Formula; Space group; experiment; Theory; Remark; Enthalpy of formation [eV/atom]
Pb2HgO2Cl2; C2/m; -; DFT-PBEsol; -; -1.03
monoclinic Bi3O6Sc; P2_1/c, #14; -; DFT-PBEsol; -; -1.80
orthorhombic Cu2GaY2; Immm, #71; -; hybrid DFT (HSE06); doubtful: it includes the strain energy of another functional's geometry; -0.42
monoclinic AsCsCu; C2/m, #12; -; vdW-DF-cx; doubtful: it includes the strain energy of another functional's geometry; -0.27
rhombohedral Ga3InO8Sr2; R-3m, #166; -; DFT (LDA); doubtful: it includes the strain energy of another functional's geometry; -2.32
monoclinic AlGa3S2Se3; Cm, #8; -; DFT-PBEsol; -; -0.60
rhombohedral Pt4Rh; R-3m, #166; -; r2SCAN+SOC; doubtful: it includes the strain energy of another functional's geometry; 0.00
orthorhombic HgSTe4Zn4; Imm2, #44; -; DFT (LDA); doubtful: it includes the strain energy of another functional's geometry; -0.29
trigonal Ga3NPSb; P3m1, #156; -; hybrid DFT (HSE06); doubtful: it includes the strain energy of another functional's geometry; -0.02
tetragonal PtRh4Ti5; P4/mmm, #123; -; PET-OMat-S (machine-learned potential); -; -0.77
MnAl3; P42/mnm; MnAl3 (phase not stated): formation enthalpy -15.3 kcal/mol (298 K); DFT-PBEsol; -; -0.20
Ba2PtAuAl4; Amm2; -; PET-OMAD-S (machine-learned potential); -; -0.63
AgCuAl2Te4; I-42m; -; hybrid DFT (HSE06); -; -0.48
monoclinic Co2CuFeGe8La4; Cm, #8; -; DFT (LDA); doubtful: it includes the strain energy of another functional's geometry; -0.65
FeIrGa; P-62m; -; hybrid DFT (HSE06); doubtful: it includes the strain energy of another functional's geometry; -0.40
monoclinic HgMgS2Se2Zn2; Cm, #8; -; OFR2; -; -0.79